binary-encounter-Bethe (BEB) theory on Hartree-Fock orbitals with an ωB97M-V threshold gives gaseous Bi(OH)2 (name: dihydroxobismuth) (remark: not checked against measurements) a peak value of the total electron ionisation cross-section Q_ion of 7.74 Å² and a peak position of the electron-impact ionization cross section of 76 eV.
PBEsol ΔSCF on HSE06 geometries predicts that an O atom (bonded to 2 Si at 1.63 to 1.64 Å with an angle of 134°; 5.4 Å into the amorphous SiO2 from the interface at the C face (000-1) of 4H-SiC) in a stack of SiO2 on 4H-SiC(0001) and (000-1) (model 4) (remark: atoms' shifts narrowly missed their lab check; one small model of the interface) has an O 1s chemical shift from the average binding energy in the bulk-like region of the amorphous SiO2 of 0.07 eV, an initial-state O 1s core-level shift with respect to the average line position inside the a-SiO2 of 0.05 eV and a screening contribution to the O 1s binding energy shift relative to the average in the amorphous SiO2 interior of 0.02 eV.
RPBE gives Sn substituting for Al at the (101)[010] symmetric tilt grain boundary in θ-CuAl2 (one solute atom per 0.92 nm²) (remark: not checked against measurements; a lower structure of the clean boundary exists) a min E_seg vs. substitutional solute in bulk CuAl2 (E_seg < 0: segregation favored) of -0.33 eV.
HSE06 ΔSCF on r2SCAN+rVV10 geometries gives a Hf atom (in C4H12HfN2; bonded to 2 N, and to 4 O of the surface) of the adsorbed product of the step O-H* + O-Hf(NMe2)3* → (O)2Hf(NMe2)2* + HNMe2 (earlier: Hf(NMe2)4 binds at O-H and loses NMe2 as HNMe2) on hydroxylated (-111) surface of monoclinic HfO2 with 2.3 terminal and 2.3 bridging OH groups per nm² (θ = 0.76 nm⁻²) (remark: its lab check passed, but had no case like this; its calibration, in a metal, may not carry over; the product may have lower forms; less sure for a transition metal in a compound) a Hf 4f7/2 core-electron binding energy (CEBE) from the adsorbate-free substrate's vacuum level on a scale anchored to one measured line of 20.31 eV.
HSE06 on r2SCAN geometries predicts that a Ga atom (neighbours O at 1.84, 1.85, 1.88 and 1.94 Å; nearest metal Ga at 2.75 Å; 2.06 Å from the defect) at an O vacancy (charge +1; the missing O was bonded to 3 Ga; nearest metals Ga at 1.9 Å, Ga at 2.1 Å, Ga at 2.4 Å, Ga at 2.8 Å and Zn at 3.1 Å) in amorphous GaZnO_x (Ga/Zn = 2/1) (remark: not checked against measurements; a learned potential made the glass; this method's Ga and In couplings were 30 to 70% too small in two measured radicals; the isotropic part lacks core polarization; this form is never the stable one in HSE06) has a ⁶⁹Ga isotropic HFC constant of 138 MHz, a smallest-magnitude principal value of the ⁶⁹Ga hyperfine tensor of 123 MHz, a ⁶⁹Ga hyperfine coupling Ayy (intermediate-magnitude principal value) of 126 MHz and a largest-magnitude principal value of the ⁶⁹Ga hyperfine tensor of 167 MHz.
r2SCAN+rVV10 predicts that the etch step (*O)2(*SiH)SiF + HF(g) + H2O(g) → (*O)(*SiH)SiF2 + *OH + H2O(g) (HF breaking the Si-O back bond, with H2O as the proton's relay; O inserted in two of its back bonds) on H-terminated Si(100)-(2×1) (one H per dimer atom) (cell area 1.18 nm²) has a ZPE(TS) − ZPE(adsorbed reactant) of -0.03 eV, a ZPE(TS) − ZPE(separated reactants) of 0.14 eV, a zero-point energy correction to the co-adsorption energy of the two reactant molecules of 0.16 eV and a ZPE(separated products) − ZPE(separated reactants) of 0.10 eV.
LDA on r2SCAN+rVV10 geometries gives substitutional O on the N site at the 180° domain wall lying in the (21-30) plane of wurtzite GaN (kinked IDB*, kink spacing 2½ cells, migrating by kink motion, charge state +1, one defect per 87 Å² of wall) (remark: not checked against measurements; uncorrected for its images' field, which can attract the wall) a binding energy of the defect to the domain wall, positive for attraction of 0.197 eV and an abs(ΔE) between the two domains of 0.000 eV.
r2SCAN-D4//ωB97X-D3(BJ) gives gaseous WO2I2 (name: diiododioxotungsten) (remark: not checked against measurements; probably a little low, as the bonds to iodine come out too short) an EA_vert of 1.82 eV and an anion VDE of 2.64 eV.
binary-encounter-Bethe (BEB) theory on Hartree-Fock orbitals with an ωB97M-V threshold predicts that gaseous CoClBr2 (name: dibromochlorocobalt) (remark: not checked against measurements; Hartree-Fock's electronic state may differ from DFT's) has a rate coefficient for ionization by electron impact (Maxwell–Boltzmann distribution, k_BT_e = 2 eV) of 2.3e-16 m³/s, a rate coefficient for ionization by electron impact (Maxwell–Boltzmann distribution, k_BT_e = 3 eV) of 2.3e-15 m³/s, a rate coefficient for ionization by electron impact (Maxwell–Boltzmann distribution, k_BT_e = 5 eV) of 1.7e-14 m³/s and a rate coefficient for ionization by electron impact (Maxwell–Boltzmann distribution, k_BT_e = 10 eV) of 9.1e-14 m³/s.
r2SCAN-D4/SMD//B3LYP-D4 predicts that Y–O bond cleavage in Y(OH)F(H2O)-OY(OH)2(H2O) (a cluster model of Y2O3) by HF together with H3O⁺ in aqueous solution (via initial addition of the incoming ligand to the metal, 1 M etchant as a preformed complex, 3 added explicit waters) (remark: this method missed its lab check; includes the metal's uptake of water; the metal may hold too few waters; forms with a further bridge, which can be much lower, were left out) has a Gibbs free energy of the reactant complex relative to the separated reactants at 25 °C of -169.5 kJ/mol, a first transition-state free energy referenced to the reactants at infinite separation (yttrium–fluorine bond formation, 25 °C) of -164.9 kJ/mol, a relative Gibbs energy ΔG of the intermediate (bond uncleaved, incoming non-water group bound to the metal, 25 °C, separated reactants as zero) of -216.4 kJ/mol and a Gibbs energy ΔG of the post-reactive complex relative to the reactants at infinite separation (25 °C) of -172.9 kJ/mol.
ωB97X-D3(BJ) predicts that gaseous Hf(O)H⁻ (singlet, anion of: hydridooxohafnium) has a net atomic charge of hafnium in the Hirshfeld scheme of -0.15 e, a net atomic charge of oxygen in the Hirshfeld scheme of -0.58 e and a net atomic charge of hydrogen in the Hirshfeld scheme of -0.27 e.
r2SCAN+rVV10 gives BMe3 adsorbed on β-Si3N4(0001) with 6.0 NH2 and 6.0 NH per nm² (coverage 0.67 × 10¹⁴ cm⁻², molecular state) a sum of the net atomic Bader charges over the adsorbate of -0.08 e and a vacuum-level change caused by the adsorbate of 0.89 eV.
HSE06 on r2SCAN+rVV10 geometries gives wurtzite GaN with 16.7% Y on the cation sublattice ((0001) film, εxx = εyy = 0%, single SQS cell (Ga40Y8N48), lowest unconstrained switching pathway found, 48 f.u. switched) a computed energy band gap (at the transition state) of 2.84 eV.
transition-state theory on HSE06-D3(BJ)//r2SCAN+rVV10 gives the reaction O-[C3H9Si]* + HfCp2Me2 → O-Hf(C5H5)2Me* + [C3H9Si]Me (HfCp2Me2 = bis(cyclopentadienyl)dimethylhafnium) at a full inhibitor layer of (dimethylamino)trimethylsilane (bound by SiMe3(NMe2) + H* → SiC3H9* + C2H7N; 2.8 per nm²), less one molecule per cell, on amorphous SiO2 with 4.1 OH/nm² (1.45 nm² periodic slab, gas held at 10 Pa) (remark: not checked against measurements; an unconfirmed saddle; one patch of a glass that a learned potential made; the slab has a lower form; with estimated vibrations) a log10 of the rate constant from the adsorbed state in s⁻¹ at 250 °C of -8.5.
DFT-r2SCAN predicts that the bcc Mo Σ9(114)[1-10] symmetric tilt grain boundary containing interstitial C (GB coverage: 1 C/(0.21 nm²), loading: tension along the GB normal, T: 0 K, lateral lattice: fixed, bicrystal: 36 sites, min. width: 4.5 Å, GB spacing: 14 Å, strain reference: clean bicrystal length) (remark: not fully relaxed) has a largest void radius at 21% strain (measured to the nearest nucleus) of 3.2 angstrom and a largest lateral slip between neighbouring atoms (at 21% strain) of 0.4 Å.
DFT (LDA) predicts that antipolar orthorhombic (Pbca) HfO2 doped with 25 cat.% Ge (fully relaxed Hf24Ge8O64 supercell, one special quasi-random structure) (remark: not checked against measurements; the monoclinic phase is strongly distorted) has a ΔE relative to the monoclinic phase of 117.9 meV per formula unit.
DFT-r2SCAN gives an O atom (bonded to 3 Ga; 3.01 Å from the defect) at an O vacancy holding two H (charge 0; as two H on metals; the missing O was bonded to 3 Ga; nearest metals Ga at 1.6 Å, Ga at 1.8 Å, Ga at 2.7 Å, Ga at 2.8 Å and Ga at 3.4 Å) in amorphous Ga2O3 (a-Ga2O3) (remark: such values missed their lab check; a learned potential made the glass) a ¹⁷O quadrupole coupling constant (C_Q) of 4.08 MHz and a ηQ of 0.65.
r2SCAN+rVV10 predicts that Si-doped m-HfO2 (P21/c), 6.25 cat% Si (epitaxially strained to the (001) plane of the polar phase at -2% biaxial strain, in its own lowest-energy orientation, single Hf30Si2O64 SQS) has a theoretical density of 10.051 g cm⁻³ and an effective phonon frequency of the polar modes of 347 cm^-1.
LAK on r2SCAN geometries gives an O atom (bonded to 2 In and 2 Zn; 3.39 Å from the defect) at an O vacancy (charge +2; the missing O was bonded to 4 Zn; nearest metals Zn at 2.4 Å, Zn at 2.5 Å, Zn at 2.6 Å, Zn at 2.6 Å and Zn at 3.3 Å) in amorphous InZnO_x (In/Zn = 1/3) (remark: such values missed their lab check; a learned potential made the glass; includes a lasting rearrangement of the glass) a ¹⁷O quadrupole coupling constant (C_Q) of 2.00 MHz.
rev-vdW-DF2 predicts that an ordered monolayer of the thiol C2H6S (R-SH → RS* + H*, R = ethyl, H* on a surface anion) on pristine (101) face of TiO2 in the anatase structure (molecules packed at 3.45 per nm², 2 to a cell) (remark: not checked against measurements; protons moved, so the layer isn't quite the equation's product) has an energy of reaction per attached molecule starting from the unfunctionalised substrate and the gas (negative if downhill) of -0.90 eV and a ΔE_rxn per unit area (vs uncoated surface + gas, negative if exothermic) of -3.1 eV/nm².
G0W0 from r2SCAN + r2SCAN relaxation energies gives hydrogen substituting for phosphorus in zinc-blende AlP (F-43m, #216) (remark: a charge may not be stable; not converged with the cell's size; not checked against measurements) a (0/-1) acceptor level above the valence band of 2.45 eV.
DFT-r2SCAN predicts that silver self-diffusion along the Σ9 (221) symmetric grain boundary ([1-10] tilt axis) in fcc silver (remark: this method missed its lab check; may depend on the cell's width) has an activation energy difference relative to bulk diffusion, along the easiest direction of -0.74 eV.
DFT-PBEsol predicts that Li2RhGa (F-43m, #216) (remark: not checked against measurements) has a product of bulk resistivity and electron mean free path, ρ₀λ, for constant mean free path of 9.46 ×10⁻¹⁶ Ω m².
a collision-limit estimate on ωB97M(2)//PBE0-D3(BJ) gives the gas-phase reaction VFCl3 → VCl3 + F (remark: not checked against measurements) a log10 of an upper bound on the high-pressure rate constant in s⁻¹ at 200 °C of -33.0, a log10 of an upper bound on the high-pressure rate constant in s⁻¹ at 300 °C of -24.3 and a log10 of an upper bound on the high-pressure rate constant in s⁻¹ at 400 °C of -18.2.